First-principles data

crystal, case, functional, remark, result
clean Si(111)-2×2 with adatoms, "band of the rock of GeH3 bonded to Si (2 modes per cell) at the reacting site after the step GeH4(g) → GeH3* + H* (at an adatom and the nearest rest atom (bare Si and bare Si)), in-plane cell area of 1.5 nm²", DFT-PBEsol, the product may have lower forms, harmonic wavenumber (intensity-weighted mean) 429 cm-1
a-SiO₂ (4.1 OH/nm²), "band of the bend of CH bonded to two C (mixed with the C-C stretch of CH bonded to two C; the highest in wavenumber of 6 such; one mode per cell) at the reacting site after the step O-H* + SiPh(OMe)3 → O-SiPh(OMe)2* + MeOH, in-plane cell area of 1.5 nm²", DFT-PBEsol, "such values missed their lab check in r2SCAN+rVV10; one small patch, and a learned potential made the glass; the product may have lower forms", harmonic wavenumber 1464 cm-1